Computed values

| crystal | symmetry | method | threshold energy for direct absorption of 1 per micrometer [eV] | calculated excess of the optical onset over the energy gap [eV] | threshold energy for direct absorption of 10 per micrometer [eV] | direct absorption coefficient at 589 nm [per μm] | photovoltaic efficiency limit of a 0.5 μm film from direct optical transitions [%] |
|---|---|---|---|---|---|---|---|
| Fr3Y(AsO4)2 | P-3m1 | r2SCAN shifted to the HSE06 gap | 6.37 | 0.82 | 6.94 | 0.00 | 0.0 |